Crystal; System; Theory; Formation energy E_f [eV]
Zr2VTe6; neutral v_Te center (next to 3 Zr) in a sheet, 27-atom supercell, referenced to the pure elements; r²SCAN; 1.65